Computed values

Task: estimate the SevenNet-l3i5 (machine-learned potential) result for Sc₂TaNbO₈ [P2].
Answer: polycrystalline shear modulus in the Voigt-Reuss-Hill approximation 63.94 GPa, E_Hill 170.4 GPa, isotropic Poisson ratio (VRH) 0.332, polycrystalline longitudinal elastic wave velocity vl 6.711 km s⁻¹, transverse acoustic velocity vT in polycrystalline form 3.364 km s⁻¹ and elastic Debye temperature θD 490.1 K

Q: What does SevenNet-0 (machine-learned potential) give for WSTe [F4̄3m]?
A: The polycrystalline shear modulus in the Voigt-Reuss-Hill approximation is 10.69 GPa, the E_Hill is 29.07 GPa, the C11 is 46.74 GPa, the C12 is 28.40 GPa, the C44 is 11.85 GPa and the isotropic Poisson ratio (VRH) is 0.360.

Q: What does SevenNet-l3i5 (machine-learned potential) give for La₄NbSe₂S [Fmmm]?
A: The polycrystalline shear modulus in the Voigt-Reuss-Hill approximation is 15.35 GPa, the E_Hill is 41.68 GPa, the isotropic Poisson ratio (VRH) is 0.357, the polycrystalline longitudinal elastic wave velocity vl is 3.314 km s⁻¹, the transverse acoustic velocity vT in polycrystalline form is 1.561 km s⁻¹ and the elastic Debye temperature θD is 173.0 K.

Q: What does PBEsol give for Cd₃Be₂S₅ [Imm2] (constrained to the Cd₃Be₂Se₅ lattice)?
A: The polycrystalline shear modulus in the Voigt-Reuss-Hill approximation is 25.81 GPa, the E_Hill is 62.43 GPa, the isotropic Poisson ratio (VRH) is 0.209, the polycrystalline longitudinal elastic wave velocity vl is 4.350 km s⁻¹ and the transverse acoustic velocity vT in polycrystalline form is 2.637 km s⁻¹.

Task: estimate the PET-OMat-S (machine-learned potential) result for Cr₅Al [C2/m].
Answer: polycrystalline shear modulus in the Voigt-Reuss-Hill approximation 96.80 GPa, E_Hill 240.4 GPa, isotropic Poisson ratio (VRH) 0.242, polycrystalline longitudinal elastic wave velocity vl 6.559 km s⁻¹, transverse acoustic velocity vT in polycrystalline form 3.828 km s⁻¹ and elastic Debye temperature θD 551.8 K

Q: What does MEAM (force field) give for Mn2Fe5Ni [Imm2]?
A: The polycrystalline shear modulus in the Voigt-Reuss-Hill approximation is 43.83 GPa, the E_Hill is 120.8 GPa, the isotropic Poisson ratio (VRH) is 0.378, the polycrystalline longitudinal elastic wave velocity vl is 5.329 km s⁻¹, the transverse acoustic velocity vT in polycrystalline form is 2.364 km s⁻¹ and the elastic Debye temperature θD is 348.4 K.

Q: What does HSE06 give for BiTl₂FeO₆ [R3] (remark: not the ground state)?
A: The polycrystalline shear modulus in the Voigt-Reuss-Hill approximation is 44.59 GPa, the E_Hill is 121.7 GPa, the C11 is 252.4 GPa, the C12 is 149.8 GPa, the C13 is 111.7 GPa and the C33 is 159.0 GPa.

Task: estimate the MACE-MPA-0 (machine-learned potential) result for NiWSb2 [P63/mmc].
Answer: polycrystalline shear modulus in the Voigt-Reuss-Hill approximation 42.28 GPa, E_Hill 113.3 GPa, C11 139.0 GPa, C12 92.94 GPa, C13 107.7 GPa and C33 195.5 GPa

Task: estimate the PET-OMat-S (machine-learned potential) result for Al₅PtPd₂ [I4/mmm] (constrained to the Al₅PtNi₂ lattice).
Answer: polycrystalline shear modulus in the Voigt-Reuss-Hill approximation 63.46 GPa, E_Hill 173.5 GPa, C11 294.2 GPa, C12 164.3 GPa, C13 198.2 GPa and C33 254.2 GPa

Q: What does MACE-MPA-0 (machine-learned potential) give for La6C2InSb [Fm-3m]?
A: The polycrystalline shear modulus in the Voigt-Reuss-Hill approximation is 26.98 GPa, the E_Hill is 69.68 GPa, the C11 is 94.66 GPa, the C12 is 36.24 GPa, the C44 is 25.58 GPa and the isotropic Poisson ratio (VRH) is 0.291.

Q: What does MACE-MPA-0 (machine-learned potential) give for V₃CoNi₃Si₅ [R3m]?
A: The polycrystalline shear modulus in the Voigt-Reuss-Hill approximation is 48.01 GPa, the E_Hill is 129.1 GPa, the C11 is 202.2 GPa, the C12 is 100.5 GPa, the C13 is 111.9 GPa and the C33 is 194.8 GPa.

Q: What does MACE-MPA-0 (machine-learned potential) give for Ag₅Cu₂ [I4/mmm]?
A: The polycrystalline shear modulus in the Voigt-Reuss-Hill approximation is 28.62 GPa, the E_Hill is 77.66 GPa, the C11 is 128.6 GPa, the C12 is 57.44 GPa, the C13 is 84.17 GPa and the C33 is 105.1 GPa.

Q: What does SevenNet-0 (machine-learned potential) give for Ti₃GeO [Pm3̄m]?
A: The polycrystalline shear modulus in the Voigt-Reuss-Hill approximation is 56.73 GPa, the E_Hill is 150.8 GPa, the C11 is 236.4 GPa, the C12 is 102.6 GPa, the C44 is 50.82 GPa and the isotropic Poisson ratio (VRH) is 0.329.

Q: What does PET-OMat-S (machine-learned potential) give for Zr₂W₃Cr [R3̄m]?
A: The polycrystalline shear modulus in the Voigt-Reuss-Hill approximation is 73.44 GPa, the E_Hill is 195.9 GPa, the C11 is 321.3 GPa, the C12 is 160.6 GPa, the C13 is 135.1 GPa and the C33 is 274.4 GPa.

Task: estimate the PET-OMat-S (machine-learned potential) result for Ga3PAs2 [P-3m1].
Answer: polycrystalline shear modulus in the Voigt-Reuss-Hill approximation 23.35 GPa, E_Hill 63.41 GPa, C11 112.5 GPa, C12 56.28 GPa, C13 58.34 GPa and C33 99.20 GPa

Q: What does PET-OMat-S (machine-learned potential) give for Zn₂Cd₂S₂SeTe [Aem2]?
A: The polycrystalline shear modulus in the Voigt-Reuss-Hill approximation is 20.62 GPa, the E_Hill is 54.37 GPa, the highest Gamma-point phonon wavenumber of the calculated cell is 269.2 cm⁻¹, the energy relative to the ordered C2 structure is 6.300 meV atom⁻¹, the isotropic Poisson ratio (VRH) is 0.318 and the polycrystalline longitudinal elastic wave velocity vl is 3.947 km s⁻¹.